DFT results

Crystal	Symmetry	Case	Functional	Remark	Result	measured
orthorhombic Ag1 La1 Li2	Cmcm, orthorhombic	-	r2SCAN	-	formation energy -0.10 eV per atom	-
monoclinic Cs1 Nb1 O6 U1	P2₁/c, monoclinic	-	r2SCAN	-	formation energy -3.03 eV per atom	-
tetragonal Co1 Ni1 Sc1 Si2	I4̄m2, tetragonal	wavelength: 633, thickness: 10	PBEsol	-	least plasma energy over polarisations 2.80 eV; ratio of the second-greatest to the greatest of the three principal plasma energies 0.68	-
NiAuZn	P4mm	-	r2SCAN	-	resistivity at 300 K of a square wire 8 nm wide in r2SCAN 21.9 μΩ cm	-
cubic Mg1 Na1 Sb1	F4̄3m, cubic	-	r2SCAN	-	electronic permittivity by r2SCAN 7.90	-
Cs2CdGe4	Imm2	-	r2SCAN+rVV10	-	volume 39.1 Å³ per atom	-
CsAu2F7	C2	-	r2SCAN	-	density 5.33 g/cm³; cohesive energy 2.98 eV/atom	-
TaVO5	Cc	-	r2SCAN	-	density 5.17 g/cm³; energy above competing phases 31 meV/atom; cohesive energy 6.64 eV/atom	-
monoclinic Cl6 Li2 Th1	C2/m, monoclinic	-	time-dependent LDA	-	main peak of electron energy loss by TDDFT 23.2 eV	-
tetragonal Cl1 La1 Te1	P4/nmm, tetragonal	-	r2SCAN+D4 with independent particles and HSE06's gap	-	spread of the onset of absorption between polarisations 0.73 eV	-
Li2NiAt6	P-31m	-	r2SCAN	-	theoretical least direct gap 0.43 eV	-
CsHgBr3	Pmm2	-	r2SCAN+rVV10	-	formation energy -1.18 eV per atom	-
matlockite-type BaIF	-	-	rev-vdW-DF2	-	formation energy -3.02 eV per atom	-
hexagonal Nb1 S2 Tl1	P6₃/mmc, hexagonal	-	r2SCAN, from the optical spectrum	-	plasma energy of the free electrons 3.98 eV	-
YBS3	R32	-	HSE06	-	theoretical band gap 2.89 eV	-
monoclinic Cu4 K3 Se4	C2/m, monoclinic	wavelength: 633, thickness: 10	r2SCAN, for the best-conducting or the mean polarisation	-	energy of the lowest plasmon for the best-conducting or the mean polarisation 1.54 eV	-
hexagonal Cs1 Nd1 O2	P6₃/mmc, hexagonal	-	derived from HSE06 and from r2SCAN's bands with HSE06's correction to the gap (with spin-orbit coupling)	4f levels left out	theoretical band gap with spin-orbit coupling 4.17 eV	-
orthorhombic Cs2 Te2	Immm, orthorhombic	-	HSE06	-	theoretical least direct gap 1.96 eV	-
monoclinic As1 Se5 Tc1 W2	Cm, monoclinic	-	the Wannier-Mott model (on r2SCAN's masses and permittivity)	-	radius of the exciton by the Wannier-Mott model 9.6 Å; binding energy of the exciton by the Wannier-Mott model 0.057 eV	-
trigonal I6 Li2 Th1	P3̄1m, trigonal	-	LDA	-	depth of absorption at 30.4 nm by TDDFT 175.6 nm; depth of absorption at 58.4 nm by TDDFT 22.1 nm; reflectance at 30.4 nm by TDDFT 0.08 %; reflectance at 58.4 nm by TDDFT 2.6 %; depth of absorption at 30.4 nm over that at 58.4 nm 7.9	-
cubic As6 Ca4 Ir7	Im3̄m, cubic	-	r2SCAN	-	theoretical band gap 0.00 eV	-
monoclinic Ag1 Au3 O6	Pc, monoclinic	-	at 0 K, r2SCAN+rVV10	-	largest clamped Pockels coefficient r 4.63 pm/V; largest clamped n³r 85.8 pm/V; clamped n³r over the permittivity along the field in the best direction 11.43 pm/V	-
rhombohedral B1 Na1 O2	R3̄c, rhombohedral	-	r2SCAN	-	density 2.54 g/cm³; energy above competing phases -27 meV/atom; cohesive energy 5.67 eV/atom	density = 2.46 g/cm³ (hexagonal, 293 K)
rhombohedral Bi1 Ge1 I1	R3̄m, rhombohedral	-	rev-vdW-DF2	-	density 6.27 g/cm³; energy above competing phases 138 meV/atom; states at Fermi level 0.11 per eV per atom	-
tetragonal YOCl	P4/nmm, tetragonal	-	HSE06	-	theoretical least direct gap 6.49 eV	-
orthorhombic B4 Sr1 Tc1	Pbam, orthorhombic	-	a learned potential, quasi-harmonic to first order, on a structure that the potential relaxed and DFT didn't	-	thermal expansion along c at 300 K by a learned potential 6.1 10⁻⁶/K	-
tetragonal B2 C1 La1 Pt2	I4/mmm, tetragonal	-	r2SCAN	-	volume 13.5 Å³ per atom	-
orthorhombic Hf2 Lu1 Rh2 Sb3	Imm2, orthorhombic	-	r2SCAN	-	magnetic moment 0.00 μB per atom	-
MnP-type RhSb	-	-	PBEsol	-	phonon-limited resistivity at 300 K along the best direction 23.59 μΩ cm; ratio of the highest to the lowest resistivity by direction 1.76; phonon-limited resistivity at 77 K by Ziman's formula 5.12 μΩ cm; rise of the phonon-limited resistivity with temperature at 300 K 0.36 % per K; Drude lifetime of the electrons at 300 K 13.7 fs; plasma energy in PBEsol 3.46 eV	-
orthorhombic Cl2 O3 Te1 Zn2	Pccn, orthorhombic	-	r2SCAN+D4	-	lowest optical vibration at Γ 15 cm⁻¹; highest vibration at Γ, with the longitudinal shift 804 cm⁻¹; least principal static permittivity 6.95	-
monoclinic H4 K4 O1	Cm, monoclinic	-	evGW0 from PBE	-	least direct gap by evGW0 6.91 eV	-
monoclinic C2 K1 N3	C2/m, monoclinic	-	HSE06+D3	-	formation energy -0.21 eV per atom	-